Calculated properties

[GAM] C11b Cr2Al in I4/mmm, No. 139, Ni_Al defect, with 20% nickel: density of states within about 0.4 eV of the Fermi level = 0.978 states/eV per atom
[HSE06] Zn4Ge4Te3Se in P3m1, No. 156: density of states within about 0.4 eV of the Fermi level = 0.303 states/eV per atom
[PBEsol] PtV2S6, Ti substituting for V in a sheet, 1 in 6: density of states within about 0.4 eV of the Fermi level = 0.267 states/eV per atom
[HSE06] LaPd4Zn in Cmmm, No. 65, La_i^{×} defect, 36-atom simulation cell: density of states within about 0.4 eV of the Fermi level = 0.296 states/eV per atom
[r²SCAN+D3(BJ)] Hf4SSe6Te in P3m1, No. 156: density of states within about 0.4 eV of the Fermi level = 0.131 states/eV per atom
[HSE06] Mn3ZnC in Pm-3m, No. 221, P_C defect, with 25% phosphorus: density of states within about 0.4 eV of the Fermi level = 0.215 states/eV per atom, spin polarisation near the Fermi level = -10.84 %, net spin moment of the cell = 45.28 μB, largest spin moment on one atom = 3.843 μB
[r²SCAN] Zr6AlGaN2 in Amm2, No. 38: density of states within about 0.4 eV of the Fermi level = 0.544 states/eV per atom, energy of mixing from Zr3AlN and Zr3GaN in the Cmcm structure = 0.070 meV/atom
[HSE06+D3(BJ)] TaMo3SeS5Te2 in Cm, No. 8: density of states within about 0.4 eV of the Fermi level = 0.221 states/eV per atom